DFT results

1. orthorhombic HfNb2C (No. 65): LDA volume 15.5 Å³/atom
2. tetragonal Ta3RhPt2 (No. 123): TM volume 15.8 Å³/atom
3. trigonal Pt3Ag2Cu (No. 164), uniaxial [11-20] strain of -2%: PBEsol volume 14.8 Å³/atom
4. orthorhombic CdHg2ZnTe4 (No. 38): Stillinger-Weber (force field) volume 32.4 Å³/atom